With HISS, we obtain for interstitial O near the interface of Al2O3 on Al0.25Ga0.75N(0001) (0.5 Å into the Al0.25Ga0.75N from interface 1, the Ga face, (0001), of Al0.25Ga0.75N against Al2O3, bonded to 1 Al + 3 Ga at charge +2, bonded to 1 Al + 2 Ga at charge -2, Fermi level at the VBM of Al0.25Ga0.75N, against O2 molecules) (remark: one site in one model; not checked against measurements) a ΔH$_{f}$ (q = 0) of 0.46 eV.